Simulation summary

## aqueous Si–N hydrolysis of the Si(OH)3-NHSiH3 cluster model of SiN_x with water as the attacking species, associative pathway in pure water, 3 extra explicit H2O
ωB97M-V/SMD//B3LYP-D4 results
remark: this method missed its lab check; the change with temperature is unreliable; ωB97M-V's Si-N barriers are far below those from measured etch rates
Gibbs energy barrier at 80 °C (largest rise from the reactants or any minimum reached first): 99.0 kJ/mol
log10 of the Eyring rate per bond in s⁻¹ (80 °C, in pure water): -1.8
Gibbs energy barrier at 160 °C (largest rise from the reactants or any minimum reached first): 114.0 kJ/mol
log10 of the Eyring rate per bond in s⁻¹ (160 °C, in pure water): -0.8

## the aqueous cleavage of the Y-O bond of Y(OH)2(H2O)-OY(OH)2(H2O) (a cluster model of Y2O3) by H3PO4, 3 further explicit waters, etchant at 1 mol/L, a path on which the metal first binds the new group
ωB97M-V/SMD//B3LYP-D4 results
remark: this method missed its lab check; the change with temperature is unreliable; the metal has fewer neighbors than in many solids, so may react far more easily than its film; the metal may hold too few waters; ωB97M-V's barriers on metals are below measured ones; forms with a further bridge, which can be much lower, were left out
Gibbs energy barrier at 80 °C (largest rise from the reactants or any minimum reached first): 53.8 kJ/mol
log10 of the Eyring rate per bond in s⁻¹ (80 °C, 1 mol/L of etchant): 4.9
Gibbs energy barrier at 160 °C (largest rise from the reactants or any minimum reached first): 55.2 kJ/mol
log10 of the Eyring rate per bond in s⁻¹ (160 °C, 1 mol/L of etchant): 6.3

## the aqueous cleavage of the Si-N bond of Si(OH)3-NH2 (a cluster model of silicon nitride) by water, 4 further explicit waters, in pure water, associative path
ωB97M-V/SMD//B3LYP-D4 results
remark: this method missed its lab check; the change with temperature is unreliable; ωB97M-V's Si-N barriers are far below those from measured etch rates
Gibbs energy barrier at 80 °C (largest rise from the reactants or any minimum reached first): 67.4 kJ/mol
log10 of the Eyring rate per bond in s⁻¹ (80 °C, in pure water): 2.9
Gibbs energy barrier at 160 °C (largest rise from the reactants or any minimum reached first): 84.7 kJ/mol
log10 of the Eyring rate per bond in s⁻¹ (160 °C, in pure water): 2.7

## aqueous cleavage of the Si-O bond of Si(OH)2(O⁻)-OSiH3 (a cluster model of SiO2 in an alkali) by water, associative pathway in pure water, 3 extra explicit H2O
ωB97M-V/SMD//B3LYP-D4 results
remark: this method missed its lab check; the change with temperature is unreliable
Gibbs energy barrier at 80 °C (largest rise from the reactants or any minimum reached first): 53.4 kJ/mol
log10 of the Eyring rate per bond in s⁻¹ (80 °C, in pure water): 5.0
Gibbs energy barrier at 160 °C (largest rise from the reactants or any minimum reached first): 59.4 kJ/mol
log10 of the Eyring rate per bond in s⁻¹ (160 °C, in pure water): 5.8

## H3O⁺-assisted HF attack on SiH(OSiH3)2–OSiH3 (molecular model of hydrogen silsesquioxane) in water with cleavage of the Si–O bond, microsolvated by 3 additional H2O, c(preassociated etchant) = 1 mol/L, associative path
ωB97M-V/SMD//B3LYP-D4 results
remark: this method missed its lab check; the change with temperature is unreliable
Gibbs energy barrier at 80 °C (largest rise from the reactants or any minimum reached first): 86.1 kJ/mol
log10 of the Eyring rate per bond in s⁻¹ (80 °C, 1 mol/L of preassociated etchant): 0.1

## the aqueous cleavage of the Ge-O bond of GeCl3-OGeH3 (a cluster model of GeO2) by OH⁻, 3 further explicit waters, etchant at 1 mol/L, associative path
ωB97M-V/SMD//B3LYP-D4 results
remark: this method missed its lab check; the change with temperature is unreliable
Gibbs energy barrier at 80 °C (largest rise from the reactants or any minimum reached first): 54.9 kJ/mol
log10 of the Eyring rate per bond in s⁻¹ (80 °C, 1 mol/L of etchant): 4.7

## the aqueous cleavage of the Si-C bond of Si(OH)3-CH2Cl (a cluster model of a low-k film, as made or after a plasma) by water, 3 further explicit waters, in pure water, associative path
ωB97M-V/SMD//B3LYP-D4 results
remark: this method missed its lab check; the change with temperature is unreliable
Gibbs energy barrier at 80 °C (largest rise from the reactants or any minimum reached first): 180.9 kJ/mol
log10 of the Eyring rate per bond in s⁻¹ (80 °C, in pure water): -13.9
Gibbs energy barrier at 160 °C (largest rise from the reactants or any minimum reached first): 195.8 kJ/mol
log10 of the Eyring rate per bond in s⁻¹ (160 °C, in pure water): -10.7

## the aqueous oxidation of the Ge-Ge bond of Ge(GeH3)(SiH3)(OH)-GeH3 (a cluster model of SiGe) by peracetic acid, 3 further explicit waters, etchant at 1 mol/L, one-step oxidation
ωB97M-V/SMD//B3LYP-D4 results
remark: this method missed its lab check; the change with temperature is unreliable; B3LYP-D4 and ωB97M-V disagree, so the saddle may be misplaced; probably too high, as this functional overestimates saddles with a long O-O bond; ωB97M-V's barriers for Ge and SiGe are far above those from measured etch rates
Gibbs energy barrier at 80 °C (largest rise from the reactants or any minimum reached first): 142.3 kJ/mol
log10 of the Eyring rate per bond in s⁻¹ (80 °C, 1 mol/L of etchant): -8.2

## bond-breaking attack by aqueous HF2⁻, with NH4⁺ present, on the Si–O bond of the low-k SiOCH model cluster Si(OSiH3)2(CH3)–OSiH3, microsolvated by 3 additional H2O, c(preassociated etchant) = 1 mol/L, associative path
ωB97M-V/SMD//B3LYP-D4 results
remark: this method missed its lab check; the change with temperature is unreliable
Gibbs energy barrier at 80 °C (largest rise from the reactants or any minimum reached first): 76.3 kJ/mol
log10 of the Eyring rate per bond in s⁻¹ (80 °C, 1 mol/L of preassociated etchant): 1.6

## H2SO4-mediated Si–O bond hydrolysis in Si(OH)2F–OSiH3 (SiO2 cluster model) in water, microsolvated by 3 additional H2O, c(preassociated etchant) = 1 mol/L, associative path
ωB97M-V/SMD//B3LYP-D4 results
remark: this method missed its lab check; the change with temperature is unreliable
Gibbs energy barrier at 80 °C (largest rise from the reactants or any minimum reached first): 75.3 kJ/mol
log10 of the Eyring rate per bond in s⁻¹ (80 °C, 1 mol/L of preassociated etchant): 1.7
Gibbs energy barrier at 160 °C (largest rise from the reactants or any minimum reached first): 92.3 kJ/mol
log10 of the Eyring rate per bond in s⁻¹ (160 °C, 1 mol/L of preassociated etchant): 1.8

## aqueous cleavage of the B-N bond of B(OH)2-NHBH2 (a cluster model of boron nitride) by water (helped by H3PO4), explicit solvation by 3 further H2O, 1 mol dm⁻³ etchant, by an associative mechanism
ωB97M-V/SMD//B3LYP-D4 results
remark: this method missed its lab check; the change with temperature is unreliable
Gibbs energy barrier at 80 °C (largest rise from the reactants or any minimum reached first): 95.9 kJ/mol
log10 of the Eyring rate per bond in s⁻¹ (80 °C, 1 mol/L of etchant): -1.3
Gibbs energy barrier at 160 °C (largest rise from the reactants or any minimum reached first): 111.4 kJ/mol
log10 of the Eyring rate per bond in s⁻¹ (160 °C, 1 mol/L of etchant): -0.5

## the aqueous cleavage of the Si-C bond of Si(OSiH3)3-CH3 (a cluster model of a low-k organosilicate) by NH2O⁻, 3 further explicit waters, etchant at 1 mol/L, associative path
ωB97M-V/SMD//B3LYP-D4 results
remark: this method missed its lab check; the change with temperature is unreliable; B3LYP-D4 and ωB97M-V disagree, so the saddle may be misplaced
Gibbs energy barrier at 80 °C (largest rise from the reactants or any minimum reached first): 134.4 kJ/mol
log10 of the Eyring rate per bond in s⁻¹ (80 °C, 1 mol/L of etchant): -7.0

## aqueous cleavage of the Ge-O bond of Ge(OH)3-OSiH3 (a cluster model of SiGe's oxide) by HO2⁻ (keeping its O-O bond), explicit solvation by 3 further H2O, 1 mol dm⁻³ etchant, by an associative mechanism
ωB97M-V/SMD//B3LYP-D4 results
remark: this method missed its lab check; the change with temperature is unreliable
Gibbs energy barrier at 80 °C (largest rise from the reactants or any minimum reached first): 46.1 kJ/mol
log10 of the Eyring rate per bond in s⁻¹ (80 °C, 1 mol/L of etchant): 6.0

## H3PO4-induced splitting of Si(OSiH3)3-OH (SiO2 model cluster) at its Si–O bond under aqueous conditions, explicit solvation by 3 further H2O, 1 mol dm⁻³ etchant, by an associative mechanism
ωB97M-V/SMD//B3LYP-D4 results
remark: this method missed its lab check; the change with temperature is unreliable
Gibbs energy barrier at 80 °C (largest rise from the reactants or any minimum reached first): 82.7 kJ/mol
log10 of the Eyring rate per bond in s⁻¹ (80 °C, 1 mol/L of etchant): 0.6
Gibbs energy barrier at 160 °C (largest rise from the reactants or any minimum reached first): 102.0 kJ/mol
log10 of the Eyring rate per bond in s⁻¹ (160 °C, 1 mol/L of etchant): 0.6

## Ge-N scission by HF2⁻ at an oxidized Ge nitride surface (aqueous, cluster model Ge(OH)3-NH2), explicit solvation by 3 further H2O, 1 mol dm⁻³ etchant, by an associative mechanism
ωB97M-V/SMD//B3LYP-D4 results
remark: this method missed its lab check; the change with temperature is unreliable
Gibbs energy barrier at 80 °C (largest rise from the reactants or any minimum reached first): 39.0 kJ/mol
log10 of the Eyring rate per bond in s⁻¹ (80 °C, 1 mol/L of etchant): 7.1

## the aqueous cleavage of the Si-O bond of Si(OSiH3)(OH)2-OSiH3 (a cluster model of SiO2) by HF, no further explicit waters, etchant at 1 mol/L, associative path
ωB97M-V/SMD//B3LYP-D4 results
remark: this method missed its lab check; the change with temperature is unreliable
Gibbs energy barrier at 80 °C (largest rise from the reactants or any minimum reached first): 106.1 kJ/mol
log10 of the Eyring rate per bond in s⁻¹ (80 °C, 1 mol/L of etchant): -2.8

## aqueous cleavage of the In-O bond of In(OH)2(H2O)-OZn(OH)(H2O)2 (a cluster model of an oxide of In, Ga, Zn or Sn, such as IGZO or ITO) by HF with H3O⁺, explicit solvation by 3 extra waters, 1 molar etchant in preassociated form, bond from metal to entering group formed first
ωB97M-V/SMD//B3LYP-D4 results
remark: this method missed its lab check; the change with temperature is unreliable; the metal has fewer neighbors than in many solids, so may react far more easily than its film; the metal may hold too few waters; ωB97M-V's barriers on metals are below measured ones; forms with a further bridge, which can be much lower, were left out
Gibbs energy barrier at 80 °C (largest rise from the reactants or any minimum reached first): 45.6 kJ/mol
log10 of the Eyring rate per bond in s⁻¹ (80 °C, 1 mol/L of preassociated etchant): 6.1

## wet-etch step in which aqueous OH⁻ breaks the Ge-O bond of the GeO2 cluster model GeCl(OH)2-OGeH3, explicit solvation by 3 further H2O, 1 mol dm⁻³ etchant, by an associative mechanism
ωB97M-V/SMD//B3LYP-D4 results
remark: this method missed its lab check; the change with temperature is unreliable
Gibbs energy barrier at 80 °C (largest rise from the reactants or any minimum reached first): 61.3 kJ/mol
log10 of the Eyring rate per bond in s⁻¹ (80 °C, 1 mol/L of etchant): 3.8

## aqueous cleavage of the B-O bond of [BF3-OH]⁻ by HF with H3O⁺, 3 additional explicit water molecules, 1 M preassociated etchant, direct pathway without adduct formation
ωB97M-V/SMD//B3LYP-D4 results
remark: this method missed its lab check; the change with temperature is unreliable
Gibbs energy barrier at 80 °C (largest rise from the reactants or any minimum reached first): 81.8 kJ/mol
log10 of the Eyring rate per bond in s⁻¹ (80 °C, 1 mol/L of preassociated etchant): 0.8

## aqueous cleavage of the Zn-O bond of Zn(OH)(H2O)2-OZn(OH)(H2O)2 (a cluster model of an oxide of In, Ga, Zn or Sn, such as IGZO or ITO) by H2O2 (keeping its O-O bond), 3 extra explicit H2O, [etchant] = 1 M, incoming ligand coordinates to the metal first
ωB97M-V/SMD//B3LYP-D4 results
remark: this method missed its lab check; the change with temperature is unreliable; the metal has fewer neighbors than in many solids, so may react far more easily than its film; the metal may hold too few waters; ωB97M-V's barriers on metals are below measured ones; forms with a further bridge, which can be much lower, were left out
Gibbs energy barrier at 80 °C (largest rise from the reactants or any minimum reached first): 33.6 kJ/mol
log10 of the Eyring rate per bond in s⁻¹ (80 °C, 1 mol/L of etchant): 7.9

## the aqueous oxidation of the Si-Ge bond of Si(GeH3)2(OH)-GeH3 (a cluster model of SiGe) by HO2⁻, 3 further explicit waters, etchant at 1 mol/L, multistep oxidation
ωB97M-V/SMD//B3LYP-D4 results
remark: this method missed its lab check; the change with temperature is unreliable; ωB97M-V's barriers for Ge and SiGe are far above those from measured etch rates
Gibbs energy barrier at 80 °C (largest rise from the reactants or any minimum reached first): 37.9 kJ/mol
log10 of the Eyring rate per bond in s⁻¹ (80 °C, 1 mol/L of etchant): 7.3

## aqueous cleavage of the Si-O bond of Si(OH)-O at a corner of the prism Si6O9, on the edge between its two triangles, whose other corners bear H (a cluster model of SiO2) by acid hydrolysis with H3O⁺, explicit solvation by 3 further H2O, 1 mol dm⁻³ etchant, by an associative mechanism
ωB97M-V/SMD//B3LYP-D4 results
remark: this method missed its lab check; the change with temperature is unreliable; probably too high, as the hydronium must stay beside the bond
Gibbs energy barrier at 80 °C (largest rise from the reactants or any minimum reached first): 109.4 kJ/mol
log10 of the Eyring rate per bond in s⁻¹ (80 °C, 1 mol/L of etchant): -3.3
Gibbs energy barrier at 160 °C (largest rise from the reactants or any minimum reached first): 124.5 kJ/mol
log10 of the Eyring rate per bond in s⁻¹ (160 °C, 1 mol/L of etchant): -2.1

## the aqueous cleavage of the Si-C bond of SiF3-CH3 (a cluster model of a low-k organosilicate) by HF2⁻, 2 further explicit waters, etchant at 1 mol/L, associative path
ωB97M-V/SMD//B3LYP-D4 results
remark: this method missed its lab check; the change with temperature is unreliable
Gibbs energy barrier at 80 °C (largest rise from the reactants or any minimum reached first): 125.7 kJ/mol
log10 of the Eyring rate per bond in s⁻¹ (80 °C, 1 mol/L of etchant): -5.7

## the aqueous cleavage of the Si-N bond of Si(NHSiH3)2(OH)-NHSiH3 (a cluster model of silicon nitride) by OH⁻ with N(CH3)4⁺, 3 further explicit waters, etchant at 1 mol/L, its parts already together, associative path
ωB97M-V/SMD//B3LYP-D4 results
remark: this method missed its lab check; the change with temperature is unreliable; ωB97M-V's Si-N barriers are far below those from measured etch rates
Gibbs energy barrier at 80 °C (largest rise from the reactants or any minimum reached first): 63.8 kJ/mol
log10 of the Eyring rate per bond in s⁻¹ (80 °C, 1 mol/L of preassociated etchant): 3.4